Calculated properties

- BaMoO3 in Cm: r2SCAN+U nearest neighbours (Mo–O) 1.97 Å, nearest neighbours (Ba–O) 2.88 Å
- orthorhombic BaVSe3 in #36: r2SCAN+rVV10 nearest neighbours (V–Se) 2.28 Å, nearest neighbours (Ba–Se) 3.43 Å
- orthorhombic ordered K1.5Na0.5Se in #72: r2SCAN+rVV10 nearest neighbours (Na–Se) 2.94 Å, nearest neighbours (K–Se) 3.19 Å
- orthorhombic Nb12PdGa3 in #47: r2SCAN nearest neighbours (Nb–Nb) 2.48 Å, nearest neighbours (Nb–Ga) 2.86 Å, nearest neighbours (Nb–Pd) 2.87 Å
- MgZr6Zn5 in Immm: r2SCAN nearest neighbours (Zr–Zn) 2.85 Å, nearest neighbours (Mg–Zr) 2.94 Å
- TaOsTe4 in Pmn21: r2SCAN+rVV10 nearest neighbours (Os–Te) 2.67 Å, nearest neighbours (Ta–Te) 2.68 Å
- orthorhombic SrPd4P2 in #65: r2SCAN nearest neighbours (Pd–P) 2.39 Å, nearest neighbours (Sr–Pd) 3.11 Å
- tetragonal Sc5SnSe4 in #87: r2SCAN nearest neighbours (Sc–Se) 2.74 Å, nearest neighbours (Sc–Sn) 2.78 Å
- monoclinic KFeAuI5 in #15: r2SCAN+U+rVV10 nearest neighbours (Fe–I) 2.54 Å, nearest neighbours (Au–I) 2.61 Å, nearest neighbours (K–I) 3.50 Å
- MgCu2Zn10 in Fmmm: r2SCAN nearest neighbours (Cu–Zn) 2.48 Å, nearest neighbours (Zn–Zn) 2.52 Å, nearest neighbours (Mg–Zn) 2.99 Å
- tetragonal Y2NiZnC in #123: r2SCAN nearest neighbours (Ni–C) 1.83 Å, nearest neighbours (Y–C) 2.49 Å, nearest neighbours (Y–Zn) 3.09 Å
- tetragonal Sc2Ni3P4 in #115: r2SCAN nearest neighbours (Ni–P) 2.18 Å, nearest neighbours (P–P) 2.20 Å, nearest neighbours (Sc–P) 2.82 Å